[DFT (r2SCAN)] V2RhPd2Pt (space group Pmc21): states at the Fermi level per eV per atom of its element (V 3d) = 1.31, states at the Fermi level per eV per atom of its element (Rh 4d) = 0.68, states at the Fermi level per eV per atom of its element (Pd 4d) = 0.35, states at the Fermi level per eV per atom of its element (Pt 5d) = 0.39